Computed values

At the r2SCAN-L level, aluminum monoxide (space group Imm2, No. 44) (fixed GaO cell) shows a directionally averaged hole effective mass (harmonic mean) of 1.325 m0.